DFT results

| compound | system | method | instantaneous Ek of Si in the surface-normal direction at 76.47 fs [eV] | instantaneous Ek of Si in the surface-normal direction at 93.85 fs [eV] | instantaneous Ek of Si in the surface-normal direction at 112.26 fs [eV] |
|---|---|---|---|---|---|
| clean Si(100)-p(2×2) with buckled dimers | recoil ejection of Si from the surface, kick along the outward normal to the Si atom, which has 3 Si-Si bonds to the surface and is outermost, 1.18 nm² cell at 0 K, one trajectory after a recoil of 8.431 eV | r2SCAN molecular dynamics | 1.21 | 0.98 | 0.84 |